{"formula": "bare Ru(0001) slab", "case": "reaction Ru(EtCp)2 → C14H17Ru* + H* (by C-H scission; Ru(EtCp)2 = bis(ethylcyclopentadienyl)ruthenium) at a full inhibitor layer of 1-hexyne (bound by BuCCH → C6H9* + ½ H2; 6.3 per nm²), 1.57 nm² cell", "xc": "r2SCAN+rVV10", "remark": "not checked against measurements; a surface atom is drawn up, over an unknown barrier; from a constrained structure, not a true saddle", "transition-state energy relative to the separated reactants [eV]": 5.06, "transition-state energy relative to the adsorbed state [eV]": 5.66, "transition-state destabilization by the inhibitor (positive if raised), inhibited minus uninhibited surface at their respective best sites [eV]": 7.35}
{"formula": "clean, dimerized Si0.5Ge0.5(100) with p(2x2) dimer buckling", "case": "Si atom (in C4H12NSi; bonded to 2 C and N, and to Ge of the surface) of reacted SiMe2(NMe2)2 (split into C4H12NSi (on Ge and Si) and C2H6N (on Si)), coverage 0.82 per nm²", "xc": "r2SCAN ΔSCF on r2SCAN+rVV10 geometries", "remark": "its lab check passed, but had no case like this; one random arrangement of the alloy; other products may be lower", "binding energy Eb of the silicon 2p3/2 level with respect to the vacuum level of the surface without adsorbates (calibrated to one measured line) [eV]": 106.07, "Si 2p3/2 relative binding energy (substrate line set to zero) [eV]": 1.86, "Si 2p3/2 initial-state shift vs. the substrate line [eV]": 1.04, "final-state relaxation term in BE(Si 2p3/2) − BE(substrate Si 2p3/2) [eV]": 0.82}